Computed values

Compound, Symmetry, System, Functional, Remark, Formation enthalpy [eV]
Si9C, "R3m, #160", "neutral Si monovacancy (V_Si) (site 3 of 9), C-rich limit, 40-atom supercell", PBE, doubtful: it includes the strain energy of another functional's geometry, 3.0
A15 Nb3Ge, -, "neutral Ge monovacancy (V_Ge), Nb-rich limit, 32-atom supercell", LDA, -, 3.3
Zr3CN, R3c, "neutral N vacancy, 30-atom cell, from the pure elements", LDA, doubtful: it includes the strain energy of another functional's geometry, 4.4
HfSi7C8, "Pm, #6", "neutral antisite Si on the C sublattice (Si_C) (site 2 of 8), 32 atoms per supercell, pure elements as reference", PBEsol, -, 3.8
RuNiAl3, "I4mm, #107", "neutral antisite Ru on the Ni sublattice (Ru_Ni), 25 atoms per supercell, pure elements as reference", r2SCAN, doubtful: it includes the strain energy of another functional's geometry, -0.4
Cd2MgS3, "P3m1, #156", "neutral S monovacancy (V_S) (next to 1 Cd and 3 Mg), 24 atoms per supercell, pure elements as reference", PET-OMat-S (machine-learned potential), -, 3.5
Al5N2P2As, R3m, "neutral N vacancy (site 1 of 2), 30-atom cell, from the pure elements", r2SCAN, doubtful: it includes the strain energy of another functional's geometry, 3.6
CaF2-type PtAl2, -, "neutral Pt self-interstitial (Pt_i), Al-rich limit, 48-atom supercell", PBEsol, -, 1.1
1T-PtSe2, -, "neutral Se monovacancy (V_Se), Se-rich limit, 27-atom supercell", PBE+D3(BJ), -, 2.3
TlInN2, P3m1, "neutral N interstitial, 32-atom cell, from the pure elements", PBE+D3(BJ), doubtful: it includes the strain energy of another functional's geometry, 3.3
Ca2Pd3Ge, "R-3m, #166", "neutral Ca monovacancy (V_Ca), 24 atoms per supercell, pure elements as reference", PBEsol, -, 1.7
Ti3WSi8, "C2, #5", "neutral antisite W on the Ti sublattice (W_Ti) (site 2 of 2), 36 atoms per supercell, pure elements as reference", r2SCAN, -, 2.2
cubic Si3N4, -, "neutral Si monovacancy (V_Si) (4-fold site), Si-rich limit, 28-atom supercell", PBE+D4, doubtful: it includes the strain energy of another functional's geometry, 10.2
ordered In0.5Ga0.5N, "Cm, #8", "neutral Ga self-interstitial (Ga_i), 36 atoms per supercell, pure elements as reference", PBEsol, doubtful: it includes the strain energy of another functional's geometry, 5.3
NiAs-type NiTe, P63/mmc, "neutral H interstitial, 32-atom cell, Ni-rich", PBEsol, -, 0.9
InAlSn2O6, R3, "neutral In interstitial, 40-atom cell, from the pure elements", WC, doubtful: it includes the strain energy of another functional's geometry, 3.0
Li2S, "Immm, #71", "neutral S self-interstitial (S_i), +3.6% biaxial (110) strain, 24-atom supercell, Li-rich conditions", PBE, -, 5.6
ordered WS0.5Se1.5, "P-3m1, #164", "neutral W monovacancy (V_W) (next to 6 Se), 36 atoms per supercell, pure elements as reference", LDA, doubtful: it includes the strain energy of another functional's geometry, 4.9
fcc Ag, -, "neutral C interstitial (C_i), 27 atoms per supercell, pure elements as reference", PBEsol, doubtful, 4.0
Nb3Sb, P42/mmc, "neutral C interstitial, under -2.4% of biaxial strain in the (001) plane, 32-atom cell, Nb-rich", PBEsol, doubtful: it includes the strain energy of another functional's geometry, 2.9
MnPtFe6, "P4/mmm, #123", "neutral Pt monovacancy (V_Pt), 32 atoms per supercell, pure elements as reference", PBEsol, doubtful, 2.6
RuIr, "P-6m2, #187", "neutral Ir monovacancy (V_Ir), Ir-rich limit, 36-atom supercell", SevenNet-l3i5 (machine-learned potential), -, 1.7
YB4, "P4/mbm, #127", "neutral Y monovacancy (V_Y), Y-rich limit, 40-atom supercell", PET-OMat-S (machine-learned potential), -, 4.1
ordered Sn0.25Si0.25Ge0.5, "I-42d, #122", "neutral antisite Ge on the Sn sublattice (Ge_Sn), -3% biaxial (001) strain, 32-atom supercell, elemental reference states", PBE, doubtful: it includes the strain energy of another functional's geometry, -0.3